According to HSE06-D3(BJ)//r2SCAN+rVV10, the reaction Al(C2H5)* + F* + Zn(C2H5)2(g) → Al(C2H5)2* + ZnF(C2H5)(g) at a top Al atom (originally bonded to 3 F and 3 O) on fluorinated α-phase Al2O3(0001) with 10.2 F per square nanometre (surface: rebuilt, cell area: 1.37 nm²) (remark: not checked against measurements; a state may be metastable; the starting site has a lower form; the surface has many rebuilt forms, and lower ones may exist) has a reaction energy of the ligand's uptake of 1.65 eV.

At the r2SCAN+rVV10 level, the reaction Hf(OCH3)* + Cl* + CH3OH(g) → Hf(OCH3)2* + HCl(g) at a top Hf atom (originally bonded to 4 O and 3 Cl) on Cl-covered monoclinic HfO2(-111), 9.2 Cl atoms/nm² (1.31 nm² surface cell) (remark: not checked against measurements; includes the strain of a crowded layer; may include a rearrangement of the surface) shows a reaction energy of the ligand's uptake of -0.34 eV.

According to HSE06-D3(BJ)//r2SCAN+rVV10, the reaction AlCl2* + F* + SiCl4(g) → AlCl3* + SiFCl3(g) at a top Al atom (originally bonded to 3 N and 3 F) on AlN(0001), with three F for every four top Al atoms (1.33 nm² surface cell) (remark: not checked against measurements; the polar slab has an unscreened field) has a reaction energy of the ligand's uptake of -0.61 eV.

According to RPBE//r2SCAN+rVV10, the reaction Hf(acac)3* + F* + Sn(acac)2(g) → Hf(acac)4* + SnF(acac)(g) at the added Hf atom (originally bonded to 6 F) on HfF4(100) carrying one additional HfF4 formula unit (1.52 nm² surface cell) (remark: not checked against measurements; a state may be metastable; crowded by its periodic images) has a reaction energy of the ligand's uptake of 0.73 eV.

According to ωB97M-V//r2SCAN+rVV10, the reaction Al(Me2amd)* + F* + H(Me2amd)(g) → Al(Me2amd)2* + HF(g) (Me2amd = N,N'-dimethylacetamidinate) at the added Al atom (originally bonded to 5 F) on AlF3/α-AlF3(01-12) with one AlF3 unit added (1.92 nm² surface cell) (remark: not checked against measurements; a state may be metastable) has a reaction energy of the ligand's uptake of -0.22 eV.

At the ωB97M-V//r2SCAN+rVV10 level, the reaction Co* + Cl* + H2(g) → CoH* + HCl(g) at a top Co atom (originally bonded to 5 Cl) on CoCl2 surface with (10-14) orientation (1.49 nm² surface cell) (remark: not checked against measurements; another spin state is close in energy) shows a reaction energy of the ligand's uptake of 1.84 eV.

According to HSE06-D3(BJ)//r2SCAN+rVV10, the reaction Zn* + F* + Ga(NMe2)3(g) → Zn(NMe2)* + GaF(NMe2)2(g) at a top Zn atom (originally bonded to 4 F and 1 O) on fluorinated ZnO(10-10) in the wurtzite structure, 11.9×10¹⁴ F/cm² (1.34 nm² surface cell) (remark: not checked against measurements; the surface is metastable, as it has a lower form) has a reaction energy of the ligand's uptake of -0.63 eV.

According to RPBE//r2SCAN+rVV10, the reaction Ga* + H(Me2amd)(g) → Ga(Me2amd)* + H* (on O) (Me2amd = N,N'-dimethylacetamidinate) at a top Ga atom (originally bonded to 3 O) on clean β-Ga2O3(010) surface (1.37 nm² surface cell) (remark: not checked against measurements; the surface is metastable, as it has a lower form) has a reaction energy of the ligand's uptake of -2.05 eV.